First-principles data

Compound; Case; Functional; Remark; log10 of the rate constant in s⁻¹ for reaction from the adsorbed state at 25 °C; log10 of the rate constant in s⁻¹ for reaction from the adsorbed state at 250 °C; log10 of the rate constant in s⁻¹ for reaction from the adsorbed state at 600 °C
a-SiO₂ surface at a coverage of 4.1 F nm⁻²; "etch step (*O)2SiF2 + HF(g) + HF(g) → (*O)SiF3 + *OH + HF(g) (HF breaking the Si-O back bond, with a second HF as the proton's relay; once the site has reacted with 1 HF), Si site with initial bond lengths Si-F 1.56, 1.57 Å and Si-O 1.60, 1.60 Å, breaking the 1.60 Å bond, 1.45 nm² cell"; transition-state theory on rev-vdW-DF2//r2SCAN+rVV10; "r2SCAN+rVV10 missed its lab check on barriers; a higher saddle may lie on the way; one patch of a glass that a learned potential made; one site of one small amorphous model; the surface is metastable, as it has a lower form"; 0.0; 5.0; 7.6